Sc$_4$RhPdGa$_2$ (R$\bar{3}$m), W-for-Sc substitution (next to 4 Ga, 3 Pd and 1 Rh), 1 in 16 / r2SCAN-L (remark: doubtful: it includes the strain energy of another functional's geometry) / substitution energy 2.50 eV
Pd$_3$TlH (Pm$\bar{3}$m), Hg-for-Tl substitution, 1 in 7 / r²SCAN / substitution energy 0.33 eV
MgIn2GeN4 (I-42m), Cu substituting for Mg, 1 in 5 / r2SCAN+rVV10 / substitution energy 3.57 eV
Ti2NbZn (P4/mmm), Ta substituting for Nb, 1 in 8 / HSE / substitution energy 0.13 eV
ordered GaP$_{0.75}$Sb$_{0.25}$ (Amm2), Te-for-Sb substitution, 1 in 4 / r²SCAN / substitution energy 0.42 eV
In$_2$Ga$_2$P$_3$As (Amm2), Al-for-In substitution, 1 in 8 / GGA-PBEsol / substitution energy -0.71 eV
MgLaCoAl$_2$ (P4/mmm), Pt-for-Co substitution, 1 in 8 / r2SCAN+rVV10 / substitution energy -1.38 eV
Sr2PdAuIn4 (Amm2), Ni substituting for Pd, 1 in 4 / PET-OMat-S (machine-learned potential) / substitution energy 1.17 eV
WMoS$_2$Se$_2$ (Pmn2$_1$), Cr-for-W substitution, 1 in 4 / r2SCAN+rVV10 / substitution energy 0.79 eV
Hf$_2$Co$_3$NiSi$_4$ (P$\bar{4}$m2), Mo-for-Hf substitution, 1 in 8 / GGA-PBEsol / substitution energy 2.30 eV
ZnMoO4 (P2/c), W substituting for Zn, 1 in 4 / GGA-PBEsol / substitution energy 0.00 eV
Ba$_4$AgIn (P4/mmm), Cd-for-Ag substitution, 1 in 4 / HSE / substitution energy -0.35 eV
Nb$_2$IrPdSi$_2$ (Pmc2$_1$), As-for-Si substitution (site 1 of 2), 1 in 8 / r²SCAN / substitution energy 0.94 eV
zincblende indium monoarsenide, P-for-In substitution, 1 in 16 / PET-OMat-S+D3(BJ) (machine-learned potential) / substitution energy 1.82 eV
Mg$_2$AgGeTe$_4$ (I$\bar{4}$2m), Ga-for-Ge substitution, 1 in 5 / HSE / substitution energy -1.64 eV
V$_2$W$_3$C$_2$N$_3$ (P3m1), O-for-N substitution (next to 6 W), 1 in 12 / HSE / substitution energy 0.72 eV
4H-barium ruthenium trioxide, Ca-for-Ba substitution (site 1 of 2), 1 in 8 / GGA-PBEsol / substitution energy 0.78 eV
Ga4AlAs2Sb3 (Cm), Si substituting for Sb (site 3 of 3), 1 in 9 / SevenNet-0 (machine-learned potential) / substitution energy 0.56 eV
MgAg$_2$InF$_7$ (Imma), Tl-for-In substitution, 1 in 4 / BEEF-vdW (remark: doubtful: it includes the strain energy of another functional's geometry) / substitution energy 2.95 eV
Cd$_6$SSe$_3$Te$_2$ (Pm), Sb-for-Te substitution (site 1 of 2), 1 in 8 / GGA-PBEsol (remark: doubtful) / substitution energy 1.45 eV
Hf3ZrC2N2 (P4mm), B substituting for C (next to 5 Hf and 1 Zr), 1 in 8 / MACE-MPA-0 (machine-learned potential) / substitution energy 1.36 eV
YFeCo$_3$B (P6/mmm), Al-for-B substitution, 1 in 6 / PET-OMat-S (machine-learned potential) / substitution energy 1.41 eV
VPdTe$_4$, Fe-for-vanadium substitution in a sheet, 1 in 6 / GGA-PBEsol / substitution energy 0.86 eV
BaSb$_2$P (C2/m), K-for-Ba substitution, 1 in 8 / GAM / substitution energy 0.95 eV
skippenite (Bi$_2$Se$_2$Te), Br-for-Se substitution, 1 in 14 / vdW-DF2 (remark: doubtful: it includes the strain energy of another functional's geometry) / substitution energy -0.58 eV
hexagonal perovskite Ba$_5$Nb$_4$O$_{15}$, Ag-for-Nb substitution (6-fold site), 1 in 4 / GGA-PBEsol / substitution energy 11.83 eV
CaZn$_2$Sb$_2$ (Amm2), Si-for-Sb substitution (8-fold site), 1 in 12 / r²SCAN / substitution energy 1.06 eV
HgZn2Te3 (Pm), Ga substituting for Zn (site 4 of 4), 1 in 8 / r²SCAN / substitution energy 1.09 eV
tungsten hemiboride (I4/mcm), F-for-B substitution, 1 in 8 / HSE / substitution energy 4.51 eV
Hf$_2$CoNiSi$_2$ (R3m), Sb-for-Si substitution (next to 3 Co and 1 Ni), 1 in 8 / SevenNet-l3i5 (machine-learned potential) / substitution energy 0.53 eV
LiNbO3-type zinc tin trioxide (R3c), W-for-Zn substitution, 1 in 8 / HSE (remark: doubtful: it includes the strain energy of another functional's geometry) / substitution energy 3.02 eV
MgSeO4 (I-4), S substituting for Se, 1 in 8 / r²SCAN / substitution energy -3.43 eV